r²SCAN+U gives Li2Mn3CrO8 [C2/m] a formation energy per atom of -2.15 eV atom⁻¹.
r²SCAN+rVV10 predicts that tantalum disulfide [Fmm2, #42] has a formation energy per atom of -1.20 eV atom⁻¹. Experimentally, TaS2 (phase not stated) has a formation enthalpy of -84.6 kcal/mol, or -1.22 eV/atom (298 K).
r²SCAN gives IrNi₃V [Cm, #8] a formation energy per atom of -0.21 eV atom⁻¹.
r²SCAN gives AlGa₂Zn₄ [R3̄m, #166] a formation energy per atom of 0.09 eV atom⁻¹.
r²SCAN predicts that ZrInCoS₃ [Cmcm, #63] has a formation energy per atom of -1.08 eV atom⁻¹.
r²SCAN gives CuSn [Pnma] a formation energy per atom of 0.11 eV atom⁻¹.
r²SCAN gives Pt₄Ni₇Ta [P1̄, #2] a formation energy per atom of -0.22 eV atom⁻¹.
r²SCAN predicts that Sn₂YBa₂F₁₁ [P3₂, #145] has a formation energy per atom of -3.55 eV atom⁻¹.
r²SCAN gives PtNi₈LaCa₂ [R3̄m, #166] a formation energy per atom of -0.32 eV atom⁻¹.
r²SCAN+U gives NiLi₂P₂O₇ [P2₁, #4] a formation energy per atom of -2.38 eV atom⁻¹.
r²SCAN predicts that InZnHf₄C₂ [P6̄m2, #187] has a formation energy per atom of -0.71 eV atom⁻¹.
r²SCAN predicts that N₃H₁₂Ga₂P₃O₁₂ [C2/c, #15] has a formation energy per atom of -1.47 eV atom⁻¹.